Calculated properties

IrNiO4, (001) film, about 10 Å thick (on the ordered crystal's own axes), with S for the outermost O | DFT-LDA | work function: 5.57 eV
Tl2InTiCl6 (R-3, no. 148), Br on the Cl site, 1 in 18 | r²SCAN | total spin magnetic moment of the cell: 3 μ_B | max. atomic spin moment ms: 0.867 μ_B
CuAg5Sn2Sb2 (Pm, no. 6) | PET-OMat-S (machine-learned potential) | compression modulus: 66 GPa
SrCaSb(100) surface (I4/mmm, no. 139), 4.8 Å film | GGA-PBEsol | γ_surf: 0.57 J/m^2
LN-type zinc metastannate, Mn on the Sn site, 1 in 8 | r²SCAN+rVV10 | total spin magnetic moment of the cell: 3 μ_B | max. atomic spin moment ms: 2.694 μ_B
MgHf5Ir6(001) surface (Immm, no. 71), 6.5 Å film | HSEsol (remark: doubtful) | work function: 4.55 eV
Hf3Pt2Se10 (C2/m) | PET-MAD-S 1.6+D3(BJ) (machine-learned potential) | cell volume per atom: 23.9 Å³ per atom
TaCo6Al (P-6m2, no. 187), neutral Ta on the Co site (site 2 of 2), 24-atom cell, from the pure elements | GGA-PBEsol | energy of formation: 0.15 eV
Hf4Ru3Ir (I4/mmm), (100) surface, 11.4 Å film | HISS | DOS within ~0.2 eV of EF: 0.348 states/eV per atom
Al2SbBi (I-42d), (110) surface, 13.3 Å film | sX-LDA | calculated bandgap energy: 0.78 eV
YAuCuSi2(100) surface (I-4m2, no. 119), 6.1 Å film | HSEsol (remark: doubtful) | DOS within ~0.2 eV of EF: 0.353 states/eV per atom
MgMn2SnO6 (R3), N substituting for O (site 1 of 2), 1 in 24 | r²SCAN | total spin magnetic moment of the cell: 31 μ_B | max. atomic spin moment ms: 4.051 μ_B
Mg2ScPd (Cmcm, no. 63), Ti on the Sc site, 1 in 6 | HSE | DOS within ~0.4 eV of EF: 0.546 states/eV per atom
Co2PdNi4 (R3m, no. 160) | GGA-PBEsol | net magnetic moment μ: 0.89 Bohr magnetons per atom
FeRhCo2 (I-4m2, no. 119) | GGA-PBEsol | cell volume per atom: 11.5 Å³ per atom
Hf2AlN MAX phase (P63/mmc, no. 194), neutral N self-interstitial, 32-atom cell, from the pure elements | r²SCAN (remark: doubtful) | energy of formation: -0.66 eV
ZrBr2I2 (P-1, no. 2), Ta on the Zr site, 1 in 6 | DD-r²SCANH | calculated highest occupied to lowest unoccupied eigenvalue gap: 2.409 eV | total spin magnetic moment of the cell: 1 μ_B | max. atomic spin moment ms: 0.744 μ_B
Cu2GeS3 (Imm2), Mg substituting for Cu, 1 in 10 | HSE | substitutional energy: -1.35 eV
Hg2ZnTe3 (I-4m2), P substituting for Te (next to 4 Hg), 1 in 15 | r²SCAN | lattice parameter a: 4.485 angstrom | cell length c: 19.21 angstrom | mean dopant–neighbour distance over the 4 closest atoms: 2.469 angstrom | volumetric strain based on volume per atom: -2.512 %
MoCu (P4/mmm), (110) surface, 9.0 Å film | PET-OMAD-S (machine-learned potential) | γ_surf: 2.51 J/m^2
ordered SnS0.5Se1.5 (P2/m, no. 10) | HSE | calculated Eg (direct): 1.604 eV
TaRhCoZn(100) surface (I-4m2, no. 119), 8.0 Å film | HSE12+SOC | work function: 4.52 eV
Ba2Pt3Zn6 (P-62m), (10-10) surface, 13.5 Å film | HISS | work function: 2.79 eV
gadolinium tritelluride, two-dimensional structure | HISS (remark: doubtful) | spin polarisation near the Fermi level: 2.68 %
copper(I) oxide(100) surface (Cmcm, no. 63), 7.4 Å film | vdW-DF3-opt2 | E_vac − E_VBM: 5.59 eV; vs measured: Cu2O (Pn-3m): ionisation energy 5.15 eV (photoemission threshold)
ScTa2Ga4(101) surface (I4/mmm, no. 139), 12.6 Å film | GGA-PBEsol | calculated bandgap energy: 0.00 eV
TiAuAl (F-43m, no. 216) | EAM (force field) | minimum optical phonon frequency ω_min at the Γ point (imaginary modes negative): 167.1 1/cm
ordered Ir3In0.5Al0.5 (P4/mmm, no. 123), neutral In vacancy, 32-atom cell, from the pure elements | GGA-PBEsol | energy of formation: 2.19 eV
Sc4HfNi5 (P4/mmm, no. 123), neutral Hf vacancy, 40-atom cell | N12 | DOS within ~0.4 eV of EF: 0.746 states/eV per atom
BaScP2O8 (P-3m1), neutral O vacancy (3-fold site), 36-atom cell | HSE | DOS within ~0.4 eV of EF: 0.456 states/eV per atom
Ba3FeTaNbO9 (P3m1, no. 156) | HSE | cell volume per atom: 13.8 Å³ per atom
Mg5Ag6Al (C2/m), Mn substituting for Mg (site 3 of 3), 1 in 10 | r²SCAN | substitutional energy: 0.63 eV